Calculated properties

Formula & Space group & Case & Theory & Remark & Result \\
\hline
amorphous mixed oxide of indium, gallium and zinc in the atomic proportions 1:3:6 & - & O atom (bonded to 2 Ga and 1 Zn; 2.94 Å from the defect) at an O vacancy (charge +2; the missing O was bonded to 1 Ga and 3 Zn; nearest metals Zn at 2.0 Å, Zn at 2.1 Å, Zn at 2.1 Å, Ga at 2.5 Å and Zn at 3.2 Å) & HSE06 on r2SCAN geometries & such values missed their lab check; a learned potential made the glass & quadrupole coupling C_Q of ¹⁷O 6.83 MHz \\
atomic chlorine on the silicon-terminated (112) face of tetragonal WSi$_2$ precovered with oxygen at 2.4 atoms/nm² & - & 1.24 nm² cell & r2SCAN+rVV10//rev-vdW-DF2 & the same calculation in rev-vdW-DF2 missed its lab check on clean surfaces; the surface itself rearranges; the layer has a lower arrangement that the search missed & adsorption energy (negative if bound) -3.96 eV; change in adsorption energy from the clean surface (positive if weaker) -0.03 eV \\
IrO2 & P42/mnm & Ag migration by the vacancy mechanism, on Ir's site, paired with a vacancy of Ir & optB86b-vdW on r2SCAN geometries & not checked against measurements; a structure wasn't relaxed in its final electronic state; activation energies built on it missed their lab check & migration barrier (along [001]) 4.39 eV; upper bound on the migration barrier (in all three dimensions) 4.57 eV; top of the highest hop in which the guest moves (above the lowest guest-vacancy pair) 4.39 eV \\
bare WC(0001), ending in W & - & ordered monolayer of the carboxylic acid C19H38O2 (R-COOH → RCOO* + ½ H2, R = octadecyl) & rev-vdW-DF2 & this kind of calculation missed its lab check; at one density or more, a carboxylate has bent over, and binds through its carbon too & packing density with the lowest energy per molecule (out of 3.9, 4.55 and 5.47) 5.47 molecules/nm² \\
N_O near the a-Al$_2$O$_3$/a-InGaZn$_4$O$_7$ interface & - & 0.3 Å into the amorphous Al2O3 from interface 1, at a site bonded to 1 Al + 1 Ga + 2 Zn & HSE06 & one site in one model; a metastable level; the glass itself may hold the carrier; includes a wider rearrangement of the stack; not converged with the cell's size; this method missed its lab check; includes rebonding & vertical level above valence band of amorphous InGaZn4O7 (charge +3 to +2) 2.61 eV; relaxation energy after the vertical transition (charge +3 to +2) 1.95 eV; mass-weighted displacement ΔQ between the charge states (+3/+2) 5.0 amu^½ Å \\
hafnium(IV) silicate & I4$_1$/amd, #141 & Ir atom occupying a Hf lattice site (IrHf) & r2SCAN & this charge state isn't settled & distance from the Ir atom to its nearest neighbour, O (charge -1) 2.04 Å; displacement of the Ir atom from the lattice site (charge -1) 0.45 Å; distance from the Ir atom to its nearest neighbour, O (charge -2) 2.09 Å; displacement of the Ir atom from the lattice site (charge -2) 0.46 Å; distance from the Ir atom to its nearest neighbour, O (charge -3) 2.08 Å; displacement of the Ir atom from the lattice site (charge -3) 0.69 Å \\
4H-carborundum & - & Ca atom occupying a Si lattice site (CaSi), 4H polytype, charge 0, spin 1, on the quasi-cubic site of Si, about Cs symmetry & PBEsol on HSE06 geometries & such values missed their lab check; not corrected for spin contamination & zero-field splitting D (spin-spin part only) 1261 MHz; size of the zero-field splitting E (spin-spin part only) 339 MHz \\
protonolysis reaction MoCl$_2$F$_3$(g) + HF(g) → MoClF$_4$(g) + HCl(g) & - & - & transition-state theory with Eckart tunneling on r2SCAN-D4//ωB97X-D3(BJ) & the same calculation in ωB97M-V missed its lab check on rates & log10 of the rate constant in cm³ molecule⁻¹ s⁻¹ (100 °C, high-pressure limit) -11.5; log10 of the rate constant in cm³ molecule⁻¹ s⁻¹ (200 °C, high-pressure limit) -11.9; log10 of the rate constant in cm³ molecule⁻¹ s⁻¹ (300 °C, high-pressure limit) -12.2; log10 of the rate constant in cm³ molecule⁻¹ s⁻¹ (400 °C, high-pressure limit) -12.3 \\
Al3Sc & Pm-3m & L12 structure, under a constant hydrostatic tension of 2 GPa, in shear on (111) along [11-2], other stresses relaxed, stress and strain counted from the hydrostatic state & RPBE & - & true shear stress (at 17.5% shear strain) 5.23 GPa; true shear stress (at 21% shear strain) 5.41 GPa; true shear stress (at 22.8% shear strain) 5.34 GPa; true shear stress (at 24.5% shear strain) 5.04 GPa \\
aqueous [WF5(H2O)]⁻ & - & octahedral, triplet & ωB97M-V/SMD//B3LYP-D4 with 12 explicit outer waters & - & total intrinsic atomic orbital charge on the outer waters -0.05 e \\
nonpolar orthorhombic Pbcn polymorph of Hf$_{0.5}$Zr$_{0.5}$O$_2$ at cation fractions of 6.25% Al and 6.25% Ta & - & clamped to the polar phase's (001) plane at -2% biaxial strain, in its own lowest orientation, one quasi-random Hf14Zr14Al2Ta2O64 cell & r2SCAN+rVV10 & - & volume per cation site 35.58 Å³; mean in-plane stress (positive if tensile) -1.0 GPa \\
In-Zn-O in the amorphous phase (In:Zn at. ratio 1:2) & - & In atom (bonded to 5 O; 3.39 Å from the defect) at an O vacancy (charge +2; the missing O was bonded to 1 In and 3 Zn; nearest metals Zn at 1.8 Å, In at 2.5 Å, Zn at 2.5 Å, Zn at 2.6 Å and In at 3.3 Å) & LAK on r2SCAN geometries & such values missed their lab check, which had only other elements; a learned potential made the glass; includes a lasting rearrangement of the glass & quadrupole coupling C_Q of ¹¹⁵In 240 MHz \\
Si(100)-2×1 surface saturated with H–Si–Si–OH dimers, all oriented the same way within a row & - & Hf atom (bonded to 4 N, and to O of the surface) of intact adsorbed Hf(NEtMe)4, coverage 0.42 per nm² & r2SCAN+rVV10 & the surface is metastable, as it has a lower form; at best metastable, as a reacted form is lower & shortest bond length Hf-N 2.02 Å; longest bond length Hf-N 2.12 Å; bond length Hf-O (to the surface) 2.55 Å; height above the adsorbate-free surface's top heavy atom 2.6 Å \\
gas-phase reaction W(CO)5(NMe3) → W(CO)4(NMe3) + CO & - & - & a collision-limit estimate on CCSD(T)//PBE0-D3(BJ) & not checked against measurements & log10 of an upper bound on the high-pressure rate constant in s⁻¹ (200 °C) 0.6; log10 of an upper bound on the high-pressure rate constant in s⁻¹ (300 °C) 3.6; log10 of an upper bound on the high-pressure rate constant in s⁻¹ (400 °C) 5.8 \\
water-induced Si–O bond scission of Si(OH)$_3$-OH in aqueous medium & - & 4 further explicit waters, in pure water, associative path & ωB97M-V/C-PCM//B3LYP-D4 & this method missed its lab check; the change with temperature is unreliable & log10 of the Eyring rate per bond in s⁻¹ (80 °C, in pure water) -3.2; log10 of the Eyring rate per bond in s⁻¹ (160 °C, in pure water) -2.3 \\
reaction Ir(MeCp)* → Ir* + (MeCp)* on Ir(100) & - & - & optB88-vdW//rev-vdW-DF2 & this method puts whole depositions too far uphill & reaction energy (each species adsorbed separately) -0.02 eV \\
Rh growth on Rh(100) by thermal ALD with alternating pulses of Rh(Cp)(COD) and O$_2$ & - & doses: 10 Pa for 2 s then 100 Pa for 10 s, with 5 s purges, cod: 1,5-cyclooctadiene & a mean-field microkinetic model on r2SCAN+rVV10//rev-vdW-DF2 (worse than guessing on published processes) & this model missed its lab check; the model has no sink for the precursor's carbon, so any that stays limits growth; saturation is unsure, as dense layers rebuild the surface; no growth of Rh, with solid RhO2 favoured; that may be false, as this functional puts deposition too far uphill & net Rh growth per cycle (100 °C) 0.00 atoms/nm² \\
copper dialuminide & I4/mcm, #140 & Mn_Cu-F_i pair, θ phase structure, 96-site supercell, 4.59 Å apart, sharing no host neighbours, F beside 2 Al & RPBE on rescaled r2SCAN geometries & not checked against measurements; the functionals find different magnetic states & binding energy (positive if they attract) -0.017 eV \\
N$_3$Nb$_4$ & I4/mmm, #139 & interstitial F ($\mathrm{F_{i}}$) diffusion, at rest F takes a site of N and pushes that atom out & PBEsol on rescaled r2SCAN geometries & not checked against measurements; the lowest interstitial has a host atom off its site, which may take a high barrier to reach & migration barrier for diffusion in three dimensions (without zero-point energy) 3.22 eV; migration barrier for diffusion in three dimensions (with zero-point energy from r2SCAN) 3.24 eV \\
phosphorus interfacial diffusion at the coincidence-lattice interface of Cu(111) against Ta-terminated WC-type TaN(0001) & - & matched at 4:3 surface cells, rotated by 30°, TaN strained by -0.6% and -0.6% & RPBE & the same calculation in r2SCAN missed its lab check; an idealized interface & segregation energy from its most stable site in bulk Cu (negative if bound) -0.77 eV \\
amorphous mixed oxide of indium, gallium and zinc in the atomic proportions 2:3:1 & - & O atom (neighbours Ga at 1.89 Å (which has 4 O), Ga at 1.97 Å (4 O), In at 2.20 Å (5 O); 1.97 Å from the defect) at an O vacancy (charge +2; the missing O was bonded to 1 In and 2 Ga; nearest metals Ga at 2.0 Å, In at 2.0 Å, Ga at 3.0 Å, Ga at 3.1 Å and Ga at 3.5 Å) & r2SCAN with a full core hole & such values missed their lab check; a learned potential made the glass & shift of the onset of the O K-edge absorption (relative to the same atom without the defect) -0.32 eV; shift of the centroid of the O K-edge absorption (relative to the same atom without the defect) -0.21 eV \\
a parallel bilayer of CdI2-type ZnCl2 on HfS2 with its upper layer shifted 7/12 of the cell's long diagonal from AbC CaB stacking & - & sites lettered from the bottom, anions in capitals, strained to a common lattice, AbC AbC is at 1/3 & r2SCAN+rVV10 & not checked against measurements & energy relative to AbC AbC stacking 12.12 meV per unit cell; interlayer spacing between the facing atomic planes 3.183 Å; electrostatic potential step (vacuum above minus below) 57.7 mV \\
In-Ga-O in the amorphous phase (In:Ga at. ratio 2:1) & - & O atom (bonded to 2 In and 1 Ga; 2.66 Å from the defect) at an O vacancy holding two H (charge 0; as two H on metals; the missing O was bonded to 4 In; nearest metals In at 2.2 Å, In at 2.2 Å, In at 2.3 Å, In at 2.4 Å and Ga at 3.7 Å) & LAK on r2SCAN geometries & such values missed their lab check; a learned potential made the glass & quadrupole coupling C_Q of ¹⁷O 4.67 MHz \\
alpha-gallium mononitride & - & W atom occupying a Ga lattice site (WGa), charge +1, spin 1, about C3v symmetry, nucleus: N with 1 W at 1.98 Å and 3 Ga at 1.98 to 1.99 Å, 1.98 Å from the atom with the most spin, mean of 3 alike & HSE06 & - & isotropic ¹⁴N hyperfine coupling a -2.75 MHz; axial ¹⁴N hyperfine coupling b (A∥ = a + 2b) 0.74 MHz; quadrupole coupling eQVzz/h of ¹⁴N -0.65 MHz; field-gradient asymmetry η 0.46; net spin on the atom (in its Voronoi cell) 0.070 electrons; net s spin on the atom (in its PAW sphere) -0.002 electrons \\
zinc-blende gallium monoarsenide & - & Te atom occupying an As lattice site complexed with a vacancy on the Ga sublattice (TeAs–VGa), charge -1, spin 1/2, about Cs symmetry, nucleus: As with 4 Ga at 2.45 to 2.47 Å, 4.05 Å from the atom with the most spin & HSE06 & sensitive to the k-mesh; rough, as it's sensitive to the k-mesh & quadrupole coupling eQVzz/h of ⁷⁵As 9.62 MHz; field-gradient asymmetry η 0.53 \\
Ga-Zn-O in the amorphous phase (Ga:Zn at. ratio 5:1) & - & Ga atom (bonded to 5 O; 2.96 Å from the defect) at an O vacancy (charge +2; the missing O was bonded to 3 Ga and 1 Zn; nearest metals Ga at 1.9 Å, Ga at 2.3 Å, Zn at 2.5 Å, Ga at 2.8 Å and Ga at 3.0 Å) & r2SCAN & such values missed their lab check; a learned potential made the glass; includes a lasting rearrangement of the glass & quadrupole coupling C_Q of ⁷¹Ga -14.1 MHz; field-gradient asymmetry η 0.85 \\
boron nitride & F$\bar{4}$3m, #216 & B antisite on the N site (BN), charge +4, C3v symmetry, atom: the defect's B, with 3 N and 3 B as neighbours & RPBE at r2SCAN's lattice & - & single-atom (Einstein) wavenumber (stiffest axis, with all other atoms held) 705 cm-1 \\
one-third dissociated H$_2$S monolayer on zinc-blende ZnS(110) (one molecule per surface Zn, fragments SH and H) & - & band of the bend of SH bonded to Zn (one mode per cell) at the reacting site before the step S-H* + HfCl4 → S-HfCl3* + HCl, 1.2 nm² cell & PBEsol & not checked against measurements & infrared intensity (per cell, field normal to the surface) 0.8 km/mol \\
niobium disilicide & P6$_2$22, #180 & Mg diffusion by exchange with a vacancy, on Si's site, paired with a vacancy of Si & r2SCAN & not checked against measurements; activation energies built on it missed their lab check & migration barrier (along [001]) 0.98 eV; upper bound on the migration barrier (in all three dimensions) 1.46 eV; top of the highest hop in which the guest moves (above the lowest guest-vacancy pair) 0.42 eV \\
ZrF$_4$(100) in the β phase & - & ligand transfer F* + AlCl(CH3)2 → CH3* + AlFCl(CH3), which hands CH3 to a top Zr atom (originally bonded to 6 F; already with 2 CH3 in place of as many F), 1.54 nm² cell & rev-vdW-DF2//r2SCAN+rVV10 & r2SCAN+rVV10 missed its lab check on barriers; a higher saddle may lie on the way; a lower path may exist; the barrier may be largely the molecule's release from another site; the saddle may be that of another motion & transition-state energy (relative to the separated reactants) 0.67 eV \\
transition state of the first step in aqueous-phase Si-N cleavage of the SiBN model compound SiF$_3$-NHBH$_2$ by HF plus H$_3$O⁺ & - & 3 further explicit waters, etchant at 1 mol/L, its parts already together, associative path; at this point: Si-F forms and H transfer & B3LYP-D4/C-PCM & - & Si-N distance (bond to the leaving group) 1.705 Å; magnitude of the imaginary frequency 114 cm-1; Si-F distance (forming bond) 2.317 Å; angle between the forming bond and the bond to the leaving group 81 degrees \\
Ca at the bcc Mo Σ9 (114)[1$\bar{1}$0] symmetric tilt GB & - & substituting on the most compressed Mo site, one solute atom per 0.84 nm² & r2SCAN & this method missed its lab check & segregation energy from a substitutional site in bulk Mo (negative if bound) 0.60 eV \\